DFT results

Q: What does transition-state theory on r2SCAN+rVV10 (no better than guessing on published processes) give for the initial uptake of Mo(CO)6 after the inhibitor benzenethiol (100 Pa; a full layer wherever it stays) on pristine Mo(110) compared with an amorphous Si₃N₄ surface carrying 4.3 NH₂ and 4.3 NH groups per nm² (gas-phase precursor at a pressure of 10 Pa) (remark: this method missed its lab check on sticking probabilities; first steps on ideal surfaces, not a film's selectivity; one patch of a glass that a learned potential made; the slab has a lower form; this approach missed its lab check on selectivity; uptake on Mo(110) may be too high)?
A: The log10 of the uptake rate on Mo(110) over that on Si3N4 (150 °C) is 5.6, the log10 of the uptake rate on Mo(110) over that on Si3N4 (250 °C) is 3.9 and the log10 of the uptake rate on Mo(110) over that on Si3N4 (350 °C) is 2.7.